At the the study of a defect (r²SCAN, against HSE06's band edges) level, La_{Sr} in SrSnS3 (Pnma, no. 62) shows a defect's formation energy in mid-gap, under the growth that favours it of -0.26 eV.